{"compound": "H2 on a Si(100)-(2×1) slab whose dimer atoms each carry one H", "system": "molecularly adsorbed at 0.85 per nm²", "method": "r²SCAN+rVV10", "d_min(H_ads···H_surf), nonbonded [Å]": 2.54, "maximum adsorption-induced H–H bond length change [Å]": 0.002}